Simulation summary

compound & symmetry & theory & result \\
\hline
intermetallic Mg$_5$Rh$_3$ & I4/mmm, tetragonal & r2SCAN & Im ε$_{inter}$ at ħω = 0.5 eV 84; Im ε$_{inter}$ at ħω = 0.75 eV 46; Im ε$_{inter}$ at ħω = 1 eV 30; Im ε$_{inter}$ at ħω = 1.25 eV 26; Im ε$_{inter}$ at ħω = 1.5 eV 23; Im ε$_{inter}$ at ħω = 2 eV 13 \\
intermetallic Hf$_2$CuZn$_3$ & Pmm2, orthorhombic & r2SCAN & Im ε$_{inter}$ at ħω = 0.5 eV 40; Im ε$_{inter}$ at ħω = 0.75 eV 19; Im ε$_{inter}$ at ħω = 1 eV 17; Im ε$_{inter}$ at ħω = 1.25 eV 21; Im ε$_{inter}$ at ħω = 1.5 eV 21; Im ε$_{inter}$ at ħω = 2 eV 16 \\
Cr5N6 & P63/mcm & r2SCAN & Im ε$_{inter}$ at ħω = 3 eV 13; Im ε$_{inter}$ at ħω = 5 eV 13 \\
lanthanum ruthenium antimonide LaRu$_2$Sb$_2$ & I4/mmm, tetragonal & r2SCAN & Im ε$_{inter}$ at ħω = 0.5 eV 26; Im ε$_{inter}$ at ħω = 0.75 eV 23; Im ε$_{inter}$ at ħω = 1 eV 17; Im ε$_{inter}$ at ħω = 1.25 eV 14; Im ε$_{inter}$ at ħω = 1.5 eV 15; Im ε$_{inter}$ at ħω = 2 eV 18 \\
Ba2Pd8As & Amm2 & r2SCAN & Im ε$_{inter}$ at ħω = 3 eV 10; Im ε$_{inter}$ at ħω = 5 eV 4.8 \\
silver ruthenium oxide AgRuO$_3$ & Pmmm, orthorhombic & r2SCAN & Im ε$_{inter}$ at ħω = 3 eV 3.8; Im ε$_{inter}$ at ħω = 5 eV 4.1 \\
LaAg3Al & I4mm & r2SCAN & Im ε$_{inter}$ at ħω = 0.5 eV 90; Im ε$_{inter}$ at ħω = 0.75 eV 59; Im ε$_{inter}$ at ħω = 1 eV 33; Im ε$_{inter}$ at ħω = 1.25 eV 30; Im ε$_{inter}$ at ħω = 1.5 eV 12; Im ε$_{inter}$ at ħω = 2 eV 12 \\
magnesium palladium tin antimonide Mg$_2$Pd$_4$SnSb & R-3m, rhombohedral & r2SCAN & Im ε$_{inter}$ at ħω = 3 eV 14; Im ε$_{inter}$ at ħω = 5 eV 6.5 \\
intermetallic Sc$_3$Ni$_2$Ga$_7$ & Cmmm, orthorhombic & r2SCAN & Im ε$_{inter}$ at ħω = 3 eV 15; Im ε$_{inter}$ at ħω = 5 eV 10 \\
intermetallic TiCo$_2$Au & P4/mmm, tetragonal & r2SCAN & Im ε$_{inter}$ at ħω = 0.5 eV 12; Im ε$_{inter}$ at ħω = 0.75 eV 16; Im ε$_{inter}$ at ħω = 1 eV 24; Im ε$_{inter}$ at ħω = 1.25 eV 36; Im ε$_{inter}$ at ħω = 1.5 eV 49; Im ε$_{inter}$ at ħω = 2 eV 51 \\
La5AgAl4 & P4/mmm & r2SCAN & Im ε$_{inter}$ at ħω = 3 eV 10; Im ε$_{inter}$ at ħω = 5 eV 4.2 \\
intermetallic Sc$_2$Mg$_3$Ag$_2$ & C2/m, monoclinic & r2SCAN & Im ε$_{inter}$ at ħω = 0.5 eV 84; Im ε$_{inter}$ at ħω = 0.75 eV 49; Im ε$_{inter}$ at ħω = 1 eV 26; Im ε$_{inter}$ at ħω = 1.25 eV 17; Im ε$_{inter}$ at ħω = 1.5 eV 17; Im ε$_{inter}$ at ħω = 2 eV 12 \\
SrTaRh2 & P4/mmm & r2SCAN & Im ε$_{inter}$ at ħω = 0.5 eV 28; Im ε$_{inter}$ at ħω = 0.75 eV 40; Im ε$_{inter}$ at ħω = 1 eV 35; Im ε$_{inter}$ at ħω = 1.25 eV 23; Im ε$_{inter}$ at ħω = 1.5 eV 18; Im ε$_{inter}$ at ħω = 2 eV 16 \\
intermetallic Zr$_2$MnFe & P4/mmm, tetragonal & r2SCAN & Im ε$_{inter}$ at ħω = 3 eV 15; Im ε$_{inter}$ at ħω = 5 eV 10 \\
palladium copper boride Pd$_3$Cu$_3$B & Fd-3m, cubic & r2SCAN & Im ε$_{inter}$ at ħω = 3 eV 11; Im ε$_{inter}$ at ħω = 5 eV 5.6 \\
intermetallic In$_2$Ga$_2$Sn & P4/mbm, tetragonal & r2SCAN & Im ε$_{inter}$ at ħω = 0.5 eV 202; Im ε$_{inter}$ at ħω = 0.75 eV 161; Im ε$_{inter}$ at ħω = 1 eV 85; Im ε$_{inter}$ at ħω = 1.25 eV 58; Im ε$_{inter}$ at ħω = 1.5 eV 38; Im ε$_{inter}$ at ħω = 2 eV 21 \\